Computed values

Zr5AlC2 (P-6m2), Pb substituting for Al, 1 in 4 by r2SCAN → lattice constant a 3.315 Å, c lattice constant 15.35 Å, avg. dopant–NN distance (12 neighbors) 3.212 Å, lattice volume change on a per-atom basis 0.829 %